tetragonal BiO2 (P4_2/mnm)
functional: PBEsol
N(E) within ~0.2 eV of EF: 0.376 states/eV per atom